compound; symmetry; system; theory; remark; result; experimental value
BeTe; F-43m; (110) surface, 13.9 Å film; HSE06@PBE; -; CBM depth below vacuum 3.40 eV; -
Ru2PdPtSi4; Pm, monoclinic; -; PBE; -; calculated HOMO-LUMO gap 0.000 eV; -
KCsCl2; P4/mmm, tetragonal; -; PET-MAD-S 1.6 (machine-learned potential); doubtful: the cell and its end members may not have kept one structure; ΔE_mix vs. Pm-3m CsCl and Pm-3m KCl 43.39 meV atom⁻¹; -
GaNi2Sb; Pmn2_1, orthorhombic; -; PET-OMat-S (machine-learned potential); -; atomic volume 15.4 Å^3/atom; -
ZnCd2MgS4; P3m1, trigonal; Fe-for-Zn substitution, on 1 of 4 sublattice sites; r²SCAN; doubtful; total spin magnetic moment of the cell 4 μB; -
Al2ScInO6; P2_1/c, monoclinic; (010) surface, 7.7 Å slab; PBEsol; -; CBM depth below vacuum 3.93 eV; -
Pb2SeTe; P-1, triclinic; neutral Pb vacancy (next to 2 Se and 4 Te), 24-atom simulation cell, with respect to the elemental phases; LDA; -; formation enthalpy 1.68 eV; -
orthorhombic zinc germanium nitride; -; -; PBEsol; -; calculated electronic band gap 1.78 eV; band gap 3.4 eV (direct)
rock-salt tin(II) sulfide; Fm-3m, cubic; -; SevenNet-l3i5 (machine-learned potential); -; highest phonon frequency at q = 0 for the cell used in the calculation 84.76 1/cm; -
Cs2PbGeBr6; Fm-3m; -; PBEsol; -; enthalpy of formation -1.33 eV/atom; -
Al; -; (111) film, about 12 Å thick, with In for the outermost Al; LDA; -; average DOS within approximately ±0.2 eV of the Fermi level 0.460 states/eV per atom; -
KRbH2; R-3m, rhombohedral; (11-20) surface, 6.2 Å slab; PBE; -; calculated electronic band gap 2.13 eV; -
LiPO2H2; C2/m, monoclinic; two-dimensional (2D) nanosheet, 2L; LDA; -; ionization energy 6.33 eV; -
B2 RuAl; Pm-3m; Pt substituting for Ru, 1 in 16; r²SCAN; -; substitution energy E_sub -1.48 eV; -
ZnMg2O3; P2_1/m, monoclinic; neutral O vacancy (next to 3 Mg and 3 Zn), 24-atom simulation cell, with respect to the elemental phases; revTPSS; doubtful: it includes the strain energy of another functional's geometry; formation enthalpy 5.02 eV; -
HfNbO4; P21/c; (001) surface, 10.6 Å film; LDA; doubtful: it includes the strain energy of another functional's geometry; γ_surf 1.50 J/m^2; -